At the transition-state theory on ωB97M-V//r2SCAN+rVV10 level, dicarbonyl(cyclopentadienyl)cobalt adsorbed on a-HfO$_2$ with a surface OH coverage of 6.7 per nm² (1.19 nm² cell, gas at 10 Pa) (remark: not checked against measurements; one patch of a glass that a learned potential made) shows a log10(equilibrium coverage) of the molecularly adsorbed species at 250 °C, as a fraction of sites and with reactions neglected of -5.0.